Computed values

compound & system & theory & remark & electron-impact ionization rate coefficient (Maxwellian electrons, kT = 2 eV) [m³/s] & electron-impact ionization rate coefficient (Maxwellian electrons, kT = 3 eV) [m³/s] & electron-impact ionization rate coefficient (Maxwellian electrons, kT = 5 eV) [m³/s] & electron-impact ionization rate coefficient (Maxwellian electrons, kT = 10 eV) [m³/s] \\
\hline
gaseous SiF3(OEt) & name: ethoxytrifluorosilane & binary-encounter-Bethe (BEB) theory on G0W0 levels//ωB97X-D3(BJ) & not checked against measurements & 6.4e-17 & 8.5e-16 & 8.4e-15 & 6e-14 \\
gaseous Nb(SH) & name: (sulfanyl)niobium & binary-encounter-Bethe (BEB) theory on G0W0 levels//ωB97X-D3(BJ) & not checked against measurements & 1.8e-15 & 8.7e-15 & 3.6e-14 & 1.3e-13 \\
gaseous TeH(OEt) & name: ethoxohydridotellurium & binary-encounter-Bethe (BEB) theory on G0W0 levels//ωB97X-D3(BJ) & not checked against measurements & 6.4e-16 & 4.1e-15 & 2.2e-14 & 1e-13 \\
gaseous Ir(O2CH)3 & name: tris(formato)iridium & binary-encounter-Bethe (BEB) theory on G0W0 levels//ωB97X-D3(BJ) & not checked against measurements & 4.9e-16 & 3.8e-15 & 2.5e-14 & 1.3e-13 \\
gaseous Ge(SH)3 & name: tris(sulfanyl)germanium & binary-encounter-Bethe (BEB) theory on G0W0 levels//ωB97X-D3(BJ) & not checked against measurements & 7.9e-16 & 5.6e-15 & 3.2e-14 & 1.4e-13 \\
gaseous LuMe & name: methyllutetium & binary-encounter-Bethe (BEB) theory on G0W0 levels//ωB97X-D3(BJ) & not checked against measurements & 1.7e-15 & 7.2e-15 & 2.7e-14 & 9.3e-14 \\
gaseous AlCl(PH3) & name: chloro(phosphine)aluminium & binary-encounter-Bethe (BEB) theory on G0W0 levels//ωB97X-D3(BJ) & not checked against measurements & 7.2e-16 & 4.8e-15 & 2.6e-14 & 1.1e-13 \\
gaseous SO2F & name: fluorodioxosulfur & binary-encounter-Bethe (BEB) theory on G0W0 levels//ωB97X-D3(BJ) & not checked against measurements & 3.1e-17 & 4.2e-16 & 4.2e-15 & 3e-14 \\
gaseous Zn(OH) & name: hydroxozinc & binary-encounter-Bethe (BEB) theory on G0W0 levels//ωB97X-D3(BJ) & not checked against measurements & 2.3e-16 & 1.5e-15 & 8.4e-15 & 3.9e-14 \\
gaseous MoCl4(OEt) & name: tetrachloro(ethoxo)molybdenum & binary-encounter-Bethe (BEB) theory on G0W0 levels//ωB97X-D3(BJ) & not checked against measurements & 5.6e-16 & 5.1e-15 & 3.5e-14 & 1.8e-13 \\
gaseous GeCl2(NCMe) & name: (acetonitrile)dichlorogermanium & binary-encounter-Bethe (BEB) theory on G0W0 levels//ωB97X-D3(BJ) & not checked against measurements & 5.7e-16 & 4.5e-15 & 2.7e-14 & 1.3e-13 \\
gaseous AlMe(NMe2) & name: (dimethylamido)(methyl)aluminium & binary-encounter-Bethe (BEB) theory on G0W0 levels//ωB97X-D3(BJ) & not checked against measurements & 8.8e-16 & 5.2e-15 & 2.7e-14 & 1.2e-13 \\
gaseous InPhCl2 & name: dichloro(phenyl)indium & binary-encounter-Bethe (BEB) theory on G0W0 levels//ωB97X-D3(BJ) & not checked against measurements & 6.3e-16 & 5.2e-15 & 3.4e-14 & 1.7e-13 \\
gaseous ClNO2 & name: nitryl chloride & binary-encounter-Bethe (BEB) theory on G0W0 levels//ωB97X-D3(BJ) & not checked against measurements & 6.7e-17 & 7.8e-16 & 6.6e-15 & 4.2e-14 \\
gaseous GeOBr2 & name: dibromooxogermanium & binary-encounter-Bethe (BEB) theory on G0W0 levels//ωB97X-D3(BJ) & not checked against measurements & 2.6e-16 & 2.5e-15 & 1.7e-14 & 9.1e-14 \\
gaseous BCl2I & name: dichloroiodoborane & binary-encounter-Bethe (BEB) theory on G0W0 levels//ωB97X-D3(BJ) & not checked against measurements & 3.9e-16 & 3.3e-15 & 2.1e-14 & 1e-13 \\